Calculated properties

According to ωB97X-D3(BJ), gaseous Ni(CO)3(PMe3)⁻ (doublet, in loosely held pieces, anion of: tricarbonyl(trimethylphosphine)nickel) (remark: the ion is at best metastable) has a shortest nickel–carbon distance of 1.772 Å and a Ni–P separation of 4.559 Å.